{"compound": "ordered Hg0.625Zn0.375Te", "space_group": "P1", "system": "cadmium incorporated on the zinc sublattice (Cd_Zn) (site 2 of 3), on 1 of 6 sublattice sites", "method": "GW (G0W0 from r²SCAN)", "calculated max. energy gap near E_F [eV]": 0.429, "calculated gap between the highest occupied and lowest unoccupied levels [eV]": 0.429}
{"compound": "ScFe6Ge4", "space_group": "R-3m", "system": "(0001) surface, 19.6 Å film", "method": "PET-OMat-S (machine-learned potential)", "remark": "not the ground state", "surface energy [J/m2]": 1.32}